| crystal | symmetry | system | theory | formation energy [eV/atom] |
|---|---|---|---|---|
| K7Li6Be6(PF6)F24 | R3 | - | r²SCAN+rVV10 | -3.27 |
| Ca2Ir2Ge | Immm | - | r²SCAN+rVV10 | -0.61 |
| SrPtAs2 | Cmcm, no. 63 | - | r²SCAN+rVV10 | -0.88 |
| Li2Mg2PN | R-3m | - | r²SCAN+rVV10 | -0.75 |
| MoTcP2 | P-6m2 | - | r2SCAN | -0.63 |
| Sc2TcCu | P4/mmm, no. 123 | - | r2SCAN | -0.25 |
| CaNi2Pt3 | P6/mmm, no. 191 | - | r2SCAN | -0.50 |
| ZnNi(CN)4 | P4_2/mcm, no. 132 | - | r2SCAN | 0.17 |
| Lu2Os | I4/mmm | - | r2SCAN | -0.35 |
| Ga(NH2)I2 | P2_12_12_1, no. 19 | - | r2SCAN | -0.59 |
| NaLi2Bi3 | P-3m1, no. 164 | - | r2SCAN | -0.36 |
| VH | I-4m2 | no spin | r2SCAN | -0.23 |